Simulation summary

When the reaction O-TaCl4* + H2O → O-TaCl3(OH)* + HCl (co-reactant's ligand exchange; following O-H* + TaCl5 → O-TaCl4* + HCl; the grafted Ta is bonded to two O of the surface) on monoclinic HfO2(-111) bearing 2.3 terminal OH and 2.3 bridging OH per nm² (hydroxylated) (simulation box cross-sectional area: 1.31 nm2) is calculated with r²SCAN+rVV10 (remark: the reference surface relaxed to a lower form; the saddle covers only part of the step; the surface rearranged as it relaxed), the TS bond length of the scissile Ta-Cl bond is 2.48 Å.